Computed values

HISS run on monoclinic hafnium dioxide (P2₁/c), B at an interstitial site (Bᵢ), spin magnetic moments of 0 and 1 μB in charge states +1 and 0, respectively (remark: one charge is never the lowest (negative U); the host also self-traps holes; such values missed their lab check) finished: vertical transition energy for radiative hole capture, initial charge state 0 = 4.10 eV